Compound & System & Functional & Greatest force pulling the N back [eV/Å] & Rise of the N at the greatest force [Å] & Angle of its flight from the normal (as the N comes clear) [degrees] & Kinetic energy of its lateral motion (as the N comes clear) [eV] & Kinetic energy of the slab (as the N comes clear) [eV] & Largest displacement in the slab (as the N comes clear) [Å] \\
\hline
bare tetragonal W2N(001), of the β-Mo2N type & recoil ejection of N from the surface, kick along the outward normal to the N atom, which has 5 N-W bonds to the surface and is outermost, 1.46 nm² cell at 0 K, one trajectory after a recoil of 8.519 eV & r²SCAN molecular dynamics & 4.84 & 1.51 & 0 & 0.00 & 0.23 & 0.10 \\